Computed values

According to GGA-PBEsol, a ruthenium-for-sulfur substitution (site 8 of 8) in monoclinic AsS₂ (No. 4) (on 1 of 16 sublattice sites) has a total magnetization of the cell of 0.000 Bohr magnetons and a maximum local spin moment of 0.000 Bohr magnetons. According to WC, Pt substituting for Pb in rock-salt PbSe (Fm-3m) (1 in 16) (remark: doubtful: the moment doesn't fit the electron count, so bands are partly filled on this k-mesh) has a total magnetization of the cell of 0.863 Bohr magnetons and a maximum local spin moment of 0.225 Bohr magnetons. According to GGA-PBEsol, a mercury-for-scandium substitution (site 2 of 4) in rhombohedral Sc₄Sr₃O₉ (No. 146) (on 1 of 8 sublattice sites) has a total magnetization of the cell of 1 Bohr magnetons and a maximum local spin moment of 0.152 Bohr magnetons. At the HISS level, a vanadium-for-niobium substitution in trigonal MoWNbS₆ (No. 156) (on 1 of 4 sublattice sites) shows a total magnetization of the cell of 2.109 Bohr magnetons and a maximum local spin moment of 1.717 Bohr magnetons. According to r²SCAN+D3(BJ), a titanium-for-bismuth substitution (site 1 of 2) in orthorhombic Bi₂Sr₂O₇ (No. 74) (on 1 of 8 sublattice sites) has a total magnetization of the cell of 1 Bohr magnetons and a maximum local spin moment of 0.769 Bohr magnetons. At the GGA-PBEsol level, a cadmium-for-copper substitution in tetragonal AlCuSe₂ (No. 84) (on 1 of 8 sublattice sites) shows a total magnetization of the cell of 0.926 Bohr magnetons and a maximum local spin moment of 0.205 Bohr magnetons. According to GGA-PBEsol, Ge substituting for Al in ScAlN2 (Pmc21) (1 in 8) (remark: doubtful: the moment doesn't fit the electron count, so bands are partly filled on this k-mesh) has a total magnetization of the cell of 0.625 Bohr magnetons and a maximum local spin moment of 0.034 Bohr magnetons. At the r²SCAN+D3(BJ) level, C substituting for N (site 3 of 4) in Y3Sc4N7 (Immm) (1 in 14) shows a total magnetization of the cell of 1 Bohr magnetons and a maximum local spin moment of 0.512 Bohr magnetons. At the WC level, N substituting for O (next to 2 Hf and 1 Sn) in HfSnO4 (Pmn21) (12.5% N) shows a total magnetization of the cell of 1 Bohr magnetons and a maximum local spin moment of 0.577 Bohr magnetons. At the vdW-DF-cx level, a rubidium-for-barium substitution in cubic La₂BaO₄ (No. 227) (on 1 of 4 sublattice sites) (remark: doubtful: the moment doesn't fit the electron count, so bands are partly filled on this k-mesh) shows a total magnetization of the cell of 0.668 Bohr magnetons and a maximum local spin moment of 0.073 Bohr magnetons. According to rVV10, a titanium-for-chromium substitution in monoclinic GaCrSe₃ (No. 9) (on 1 of 6 sublattice sites) has a total magnetization of the cell of 16 Bohr magnetons and a maximum local spin moment of 2.982 Bohr magnetons. At the AM05 level, a thallium-for-mercury substitution in trigonal Zn₂HgS₂Se (No. 156) (on 1 of 4 sublattice sites) (remark: doubtful: the moment doesn't fit the electron count, so bands are partly filled on this k-mesh) shows a total magnetization of the cell of 0.771 Bohr magnetons and a maximum local spin moment of 0.157 Bohr magnetons. According to r²SCAN+D3(BJ)-ATM, a neutral C-on-B antisite in RbBC4N4 (I41/a) (40-atom cell) has a total magnetization of the cell of 1 Bohr magnetons and a maximum local spin moment of 0.046 Bohr magnetons. According to GGA-PBEsol, a neutral nitrogen monovacancy (next to 1 B) in orthorhombic Ga₂BN₃ (No. 44) (periodic cell with 30 atoms) (remark: doubtful: two programs disagree under PBEsol) has a total magnetization of the cell of 0.999 Bohr magnetons. According to optB88-vdW, an aluminum-for-silicon substitution in cubic BaSi₂ (on 1 of 32 sublattice sites) (remark: doubtful: the moment doesn't fit the electron count, so bands are partly filled on this k-mesh) has a total magnetization of the cell of 0.877 Bohr magnetons and a maximum local spin moment of 0.056 Bohr magnetons. According to HSE, a titanium-for-zirconium substitution (site 2 of 2) in trigonal CrZr₃Hf₂N₆ (No. 164) (on 1 of 9 sublattice sites) has a total magnetization of the cell of 5.423 Bohr magnetons and a maximum local spin moment of 2.211 Bohr magnetons. According to SOGGA, a titanium-for-vanadium substitution in cubic InVF₃ (No. 221) (on 1 of 6 sublattice sites) (remark: doubtful: the moment doesn't fit the electron count, so bands are partly filled on this k-mesh) has a total magnetization of the cell of 1.305 Bohr magnetons and a maximum local spin moment of 2.593 Bohr magnetons. At the r²SCAN level, a zinc-for-copper substitution in a sheet of CuC₄N₂H₄Cl₂ (on 1 of 4 sublattice sites) (remark: doubtful: two programs disagree under PBEsol) shows a total magnetization of the cell of 3 Bohr magnetons and a maximum local spin moment of 0.617 Bohr magnetons. At the r²SCAN+D3(BJ) level, Ge substituting for O in AgNCO (P21/m) (1 in 8) shows a total magnetization of the cell of 2 Bohr magnetons. At the r²SCAN level, a neutral rubidium monovacancy in tetragonal Ca₂KRbSb₂ (No. 99) (periodic cell with 24 atoms) shows a total magnetization of the cell of 0.998 Bohr magnetons and a maximum local spin moment of 0.161 Bohr magnetons. At the r²SCAN level, a ruthenium-for-iron substitution in trigonal Fe₂NaK₃O₈ (No. 164) (on 1 of 6 sublattice sites) shows a total magnetization of the cell of 12 Bohr magnetons and a maximum local spin moment of 1.347 Bohr magnetons. At the r²SCAN level, a sulfur-for-chlorine substitution in cubic MnK₄Cl₆ (No. 229) (on 1 of 18 sublattice sites) shows a total magnetization of the cell of 14 Bohr magnetons and a maximum local spin moment of 4.571 Bohr magnetons. At the GGA-PBEsol level, a phosphorus-for-selenium substitution (site 1 of 2) in rhombohedral CrFrSe₂ (No. 160) (on 1 of 14 sublattice sites) shows a total magnetization of the cell of 20 Bohr magnetons and a maximum local spin moment of 3.004 Bohr magnetons. According to SOGGA11, a lead-for-scandium substitution in thortveitite-type Sc₂Ge₂O₇ (No. 12) (on 1 of 6 sublattice sites) has a total magnetization of the cell of 1 Bohr magnetons and a maximum local spin moment of 0.293 Bohr magnetons. According to HSEsol, a neutral tellurium monovacancy in tetragonal Pd₅CrTe (No. 123) (periodic cell with 28 atoms) (remark: not the ground state) has a total magnetization of the cell of 15.26 Bohr magnetons and a maximum local spin moment of 3.629 Bohr magnetons. According to HSE, an antimony-for-tellurium substitution in rhombohedral Hg₂Cd₂Se₃Te (No. 160) (on 1 of 4 sublattice sites) (remark: doubtful) has a total magnetization of the cell of 0.014 Bohr magnetons and a maximum local spin moment of 0.008 Bohr magnetons. At the WC level, a phosphorus-for-silicon substitution in a sheet of SiC (2.78% P doping) shows a total magnetization of the cell of 0.999 Bohr magnetons and a maximum local spin moment of 0.164 Bohr magnetons. According to GGA-PBEsol, a chlorine-for-oxygen substitution (site 7 of 7) in triclinic CoEu₂S₂Te₂O₁₄ (No. 2) (on 1 of 28 sublattice sites) (remark: doubtful) has a total magnetization of the cell of 30.62 Bohr magnetons and a maximum local spin moment of 6.352 Bohr magnetons. At the GGA-PBEsol level, a neutral aluminum monovacancy (site 2 of 2) in orthorhombic Al₄Ga₃As₇ (No. 44) (periodic cell with 28 atoms) (remark: doubtful) shows a total magnetization of the cell of 0.232 Bohr magnetons and a maximum local spin moment of 0.044 Bohr magnetons. At the optB88-vdW level, a neutral La-on-Ca antisite in Ca2LaTaO6 (R-3) (30-atom cell) shows a total magnetization of the cell of 1 Bohr magnetons and a maximum local spin moment of 0.490 Bohr magnetons. According to r²SCAN, a lead-for-thallium substitution (site 1 of 2) in monoclinic Tl₂RbCsI₄ (No. 10) (on 1 of 8 sublattice sites) has a total magnetization of the cell of 1 Bohr magnetons and a maximum local spin moment of 0.498 Bohr magnetons. At the r²SCAN level, P substituting for O in Ba2SrSeO6 (Fm-3m) (1 in 24) shows a total magnetization of the cell of 1 Bohr magnetons and a maximum local spin moment of 0.350 Bohr magnetons.